[PBE0-D3(BJ)/SMD//B3LYP-D4] transformation of HF plus Ge(OH)2(GeH3)(OGeH3) into GeH3(OH) plus GeF(OH)2(GeH3) under aqueous conditions, non-ionized species at 1 mol·L⁻¹ in pure water, solvent not modeled explicitly (remark: checked against only a few measurements; the continuum hydrates HF too weakly): reaction free energy at 25 °C = -32.5 kJ/mol
[ωB97M-V/SMD//B3LYP-D4] transformation of SiF(SiH3)3 plus HOCl into HCl plus SiF(SiH3)2(OSiH3) under aqueous conditions, non-ionized species at 1 mol·L⁻¹ in pure water, solvent not modeled explicitly (remark: checked against only a few measurements): reaction free energy at 25 °C = -433.0 kJ/mol, electronic reaction energy ΔE = -438.5 kJ/mol
[ωB97M-V/SMD//B3LYP-D4] transformation of S(O)2(OH)(OOH) plus SiH(OH)(GeH3)2 into H2SO4 plus SiH(OH)(GeH3)(OGeH3) under aqueous conditions, non-ionized species at 1 mol·L⁻¹ in pure water, solvent not modeled explicitly (remark: checked against only a few measurements): reaction free energy at 25 °C = -477.8 kJ/mol, electronic reaction energy ΔE = -481.6 kJ/mol
[LC-ωPBE-D3(BJ)/SMD//B3LYP-D4] transformation of HF plus Zr(OH)(OSiH3)3 into SiH3(OH) plus ZrF(OH)(OSiH3)2 under aqueous conditions, non-ionized species at 1 mol·L⁻¹ in pure water, solvent not modeled explicitly (remark: checked against only a few measurements; the continuum hydrates HF too weakly): reaction free energy at 25 °C = -36.5 kJ/mol
[r2SCAN-D4/SMD//B3LYP-D4] transformation of HOCl plus SiH3(GeH3) into HCl plus SiH3(OGeH3) under aqueous conditions, non-ionized species at 1 mol·L⁻¹ in pure water, solvent not modeled explicitly (remark: checked against only a few measurements): reaction free energy at 25 °C = -334.8 kJ/mol
[DLPNO-CCSD(T)/CBS//B3LYP-D4 plus ωB97M-V/SMD solvation] the aqueous reaction HCl + Se(GeH3)(GeH2OH) → SeH(GeH3) + GeH2Cl(OH), undissociated molecules at 1 mol/L in pure water, no explicit solvent (remark: checked against only a few measurements): reaction free energy at 25 °C = -19.8 kJ/mol
[ωB97M-V/SMD//B3LYP-D4] transformation of H2O plus SiF3(CH2OH) into CH3OH plus SiF3(OH) under aqueous conditions, non-ionized species at 1 mol·L⁻¹ in pure water, solvent not modeled explicitly (remark: checked against only a few measurements): reaction free energy at 25 °C = -110.1 kJ/mol, electronic reaction energy ΔE = -100.0 kJ/mol
[DLPNO-CCSD(T)/CBS//B3LYP-D4 plus ωB97M-V/SMD solvation] the aqueous reaction SiF3(NHSiF3) + H2O → SiF3(NH2) + SiF3(OH), undissociated molecules at 1 mol/L in pure water, no explicit solvent (remark: checked against only a few measurements): reaction free energy at 25 °C = -51.5 kJ/mol
[ωB97M-V/C-PCM//B3LYP-D4] transformation of HOCl plus SiH(SiH3)2(OSiH3) into HCl plus SiH(SiH3)(OSiH3)2 under aqueous conditions, non-ionized species at 1 mol·L⁻¹ in pure water, solvent not modeled explicitly (remark: checked against only a few measurements): reaction free energy at 25 °C = -448.3 kJ/mol
[ωB97M-V/SMD//B3LYP-D4] H2O(aq) + Ga(OH)2(NHGaCl2(H2O))(H2O)(aq) → Ga(OH)2(NH2)(H2O)(aq) + GaCl2(OH)(H2O)(aq), non-ionized species at 1 mol·L⁻¹ in pure water, solvent not modeled explicitly (remark: checked against only a few measurements): reaction free energy at 25 °C = -2.2 kJ/mol, electronic reaction energy ΔE = 25.1 kJ/mol
[ωB97M-V/C-PCM//B3LYP-D4] transformation of CH3C(O)OOH plus SiH3(NH2) into CH3COOH plus SiH2(OH)(NH2) under aqueous conditions, non-ionized species at 1 mol·L⁻¹ in pure water, solvent not modeled explicitly (remark: checked against only a few measurements): reaction free energy at 25 °C = -437.9 kJ/mol
[LC-ωPBE-D3(BJ)/SMD//B3LYP-D4] transformation of HOCl plus Si(SiH3)4 into HCl plus Si(SiH3)3(OSiH3) under aqueous conditions, non-ionized species at 1 mol·L⁻¹ in pure water, solvent not modeled explicitly (remark: checked against only a few measurements): reaction free energy at 25 °C = -373.0 kJ/mol